Simulation summary

Ba2NF (R-3m) / r2SCAN+rVV10 / density: 5.68 g/cm³ / cohesive energy: 4.56 eV/atom
RuPb2H6 (Fm-3m) / r2SCAN+rVV10 / density: 8.36 g/cm³ / energy above competing phases: 88 meV/atom / cohesive energy: 2.91 eV/atom
InSnF3 (P21/c) / r²SCAN / density: 4.62 g/cm³ / energy above competing phases: 88 meV/atom / cohesive energy: 3.81 eV/atom
ZrNi₂Si₂ (I4/mmm) / r²SCAN / density: 6.48 g/cm³ / energy above competing phases: -43 meV/atom / cohesive energy: 5.71 eV/atom / states at Fermi level: 0.51 per eV per atom
Ca₂WO₅ (P2₁/c) / r²SCAN / density: 5.76 g/cm³ / energy above competing phases: 36 meV/atom / cohesive energy: 6.25 eV/atom
Na₁₁Ni₄Ga₂Al (P4̄m2) / r2SCAN+rVV10 / density: 2.20 g/cm³ / energy above competing phases: 73 meV/atom / cohesive energy: 2.44 eV/atom / states at Fermi level: 0.50 per eV per atom
MgHg(SCN)₄ (P1̄) / r²SCAN / density: 2.85 g/cm³ / cohesive energy: 4.57 eV/atom
K₂BaTi₂N₄ (I4₁/acd) / PBEsol / density: 3.95 g/cm³
SnO2 (I-42d) / r2SCAN+rVV10 / density: 4.01 g/cm³ / cohesive energy: 4.47 eV/atom; vs experiment: SnO2 (P42/mnm): cohesive energy 4.7714 eV per atom (atomisation enthalpy at 298 K); SnO2 (cassiterite, P42/mnm): density 7 g/cm³ (synthetic)
Li₃Pd₂Br₇ (P1̄), without spin polarization / r2SCAN+rVV10 / density: 4.31 g/cm³ / cohesive energy: 2.98 eV/atom
Tl₂Ag₂SnTe₄ (C222) / r2SCAN+rVV10 / density: 7.14 g/cm³ / energy above competing phases: 100 meV/atom / cohesive energy: 2.87 eV/atom
KIO₃ (Pnma) / r²SCAN / density: 3.78 g/cm³ / cohesive energy: 3.09 eV/atom; vs experiment: KIO3 (triclinic, P1): density 3.89 g/cm³